DFT results

Ca2PdCuAl4 in Amm2, No. 38 by MACE-MPA-0 (machine-learned potential) => lowest optical phonon frequency at Γ (imaginary shown as negative) 105.0 1/cm
MnAl2Ge in Cmcm, No. 63 by PET-OMat-S (machine-learned potential) => lowest optical phonon frequency at Γ (imaginary shown as negative) 79.52 1/cm
TiSiC2 in P3m1, No. 156 by MACE-MPA-0+D3(BJ) (machine-learned potential) => lowest optical phonon frequency at Γ (imaginary shown as negative) 195.7 1/cm
Ta5W4Cu in P4/mmm by PET-OMAD-S (machine-learned potential) => lowest optical phonon frequency at Γ (imaginary shown as negative) 41.54 1/cm
V3Au2 in I4/mmm, No. 139 by PET-MAD-S 1.6 (machine-learned potential) => lowest optical phonon frequency at Γ (imaginary shown as negative) 81.12 1/cm
MoPt6Ni5 in Immm by PET-OMat-S (machine-learned potential) => lowest optical phonon frequency at Γ (imaginary shown as negative) 79.51 1/cm
Al4PAsSb2 in P3m1 by PET-OMAD-S+D3(BJ) (machine-learned potential) => lowest optical phonon frequency at Γ (imaginary shown as negative) 38.99 1/cm
BaSrPd2P2 in P-3m1 by MACE-MPA-0 (machine-learned potential) => lowest optical phonon frequency at Γ (imaginary shown as negative) 66.02 1/cm
Ca6ZnGa in I4/mmm, No. 139 by MACE-MPA-0 (machine-learned potential) => lowest optical phonon frequency at Γ (imaginary shown as negative) 56.08 1/cm
CaCu2Si in P6_3/mmc, No. 194 by DFT (PBEsol) => lowest optical phonon frequency at Γ (imaginary shown as negative) 60.55 1/cm
Ru3Rh3Co in R3m, No. 160 by MACE-MPA-0 (machine-learned potential) => lowest optical phonon frequency at Γ (imaginary shown as negative) 68.57 1/cm
Ta3AsP2 in P-6m2 by MACE-MPA-0 (machine-learned potential) => lowest optical phonon frequency at Γ (imaginary shown as negative) 85.02 1/cm